With r2SCAN+rVV10, we obtain for the etch step (*O)3SiF + HCl(g) + NH3(g) → (*O)2SiClF + *OH + NH3(g) (HCl breaking the Si-O back bond, with NH3 as the proton's relay) on α-cristobalite SiO2(101) with 4.9 single silanols per nm² (1.63 nm² cell) (remark: this method missed its lab check on barriers; a higher saddle may lie on the way; the saddle covers only a later part of the step) a transition state energy ETS referenced to the free reactants of 0.08 eV. With r2SCAN on HSE06 geometries, we obtain for S incorporated on the O sublattice next to the Hf vacancy in monoclinic HfO2 [#14] (charge -1, spin 1/2, on the O site with 3 Hf at a mean 2.08 Å, about C1 symmetry, nucleus: S with 1 O at 1.61 Å and 2 Hf at 2.77 to 3.30 Å, part of the defect and with the most spin) (remark: this charge is never the stable one; the isotropic part lacks core polarization) a ³³S hfcc a_iso of 67.8 MHz and a dipolar part T of the ³³S hyperfine tensor (A∥ = A_iso + 2T) of 69.7 MHz. Calculations on vanadium (V, which isn't a vacancy) on Zr's site in monoclinic ZrO2 [P21/c] (in its lowest form at each charge) with r²SCAN (remark: not checked against measurements) yield a defect relaxation volume for q = 0 of -5.9 Å³. Calculations on an O atom (in C2H7O3Ti; bonded to C and Ti, and to Ti of the surface) of the adsorbed product of the step O-Ti(OMe)3* + H2O → O-Ti(OH)(OMe)2* + MeOH (earlier: Ti(OMe)4 monomer binds at O-H and loses OMe as MeOH) on hydroxylated anatase TiO2(001) surface (4.7 terminal OH/nm²) (coverage 0.78 per nm²) with PBEsol ΔSCF on r2SCAN+rVV10 geometries (remark: not checked against measurements; the real surface's full reconstruction is left out; the product may have lower forms) yield a core-level O 1s binding-energy shift (relative to O bonded to C and Ti in gaseous Ti(OMe)4) of 0.28 eV. With rev-vdW-DF2, we obtain for an ordered monolayer of the phosphonic acid C4H11O3P (R-PO(OH)2 → RPO3H* + ½ H2, R = butyl) on bare Pt(111) (remark: this kind of calculation missed its lab check; at one density or more, includes a rearrangement of the surface) a most favourable monolayer density in terms of energy per molecule (of 3.75, 4.28 and 5) of 3.75 molecules/nm².